Simulation summary

An O atom (bonded to 4 In at 2.14 to 2.37 Å) in amorphous phase of In-Ga-Zn-O with 3:1:1 cation stoichiometry (defect-free, quenched sample 6) was studied in r2SCAN with semicore states (remark: such values missed their lab check; a learned potential made the glass), where its quadrupole coupling C_Q of ¹⁷O equals -2.91 MHz.